First-principles data

r2SCAN gives Fe5USi3 in P4/mmm (remark: doubtful) a near-Fermi-level density of states (DOS, window half-width ≈ 0.4 eV) of 0.629 states/eV per atom, a spin polarisation of the electronic states near the Fermi level of -27.11 % and a largest on-site spin moment of 2.652 μ_B.